crystal, space group, theory, calculated energy band gap [eV]
cubic SbRh₃, "Pm-3m, no. 221", PBEsol+SOC, 0.00
orthorhombic Ir₆Zn₃AlGa₂, "Immm, no. 71", DFT (LDA), 0.00